compound & system & method & remark & harmonic wavenumber of the lowest mode in the band [cm^-1] & maximum harmonic wavenumber among the band's modes [cm^-1] \\
\hline
Q³ α-cristobalite SiO$_{2}$(101) surface (4.9 SiOH nm⁻²) & band of the C-H stretch of CH bonded to two C and Ru (the lower in wavenumber of 2 such; 3 modes per cell) at the reacting site after the step Ru(chd)(CO)3 → Ru(chd)(CO)2* + CO (chd = 1,3-cyclohexadiene), lateral cell size 1.6 nm² & r2SCAN+rVV10 & such values missed their lab check in r2SCAN+rVV10; the product may have lower forms & 3118 & 3134 \\